{"formula": "FeNi2", "sg": "I4/mmm", "xc": "EAM (force field)", "remark": "without LO-TO splitting", "highest Γ-point phonon frequency [cm⁻¹]": 262}
{"formula": "GeSi3C3Sn", "sg": "Cm", "xc": "PBEsol", "remark": "without LO-TO splitting", "highest Γ-point phonon frequency [cm⁻¹]": 723}
{"formula": "ordered GeS0.2Te0.8", "sg": "Cm", "xc": "PBEsol", "remark": "without LO-TO splitting", "highest Γ-point phonon frequency [cm⁻¹]": 231}
{"formula": "CdHgZnTe3", "sg": "Imm2", "xc": "PET-OMat-S (machine-learned potential)", "remark": "without LO-TO splitting", "highest Γ-point phonon frequency [cm⁻¹]": 164}
{"formula": "ordered W0.5Mo0.5N", "sg": "P63/mmc", "xc": "LDA", "remark": "without LO-TO splitting", "highest Γ-point phonon frequency [cm⁻¹]": 604}
{"formula": "zinc tin trioxide (ZnSnO3)", "sg": "C2/m", "xc": "PBE", "remark": "without LO-TO splitting", "highest Γ-point phonon frequency [cm⁻¹]": 658}
{"formula": "In4Te2SeS", "sg": "Cm", "xc": "PET-MAD-S 1.6+D3(BJ) (machine-learned potential)", "remark": "without LO-TO splitting", "highest Γ-point phonon frequency [cm⁻¹]": 259}
{"formula": "Nb3CN2", "sg": "Immm", "xc": "PET-OMat-S (machine-learned potential)", "remark": "without LO-TO splitting", "highest Γ-point phonon frequency [cm⁻¹]": 704}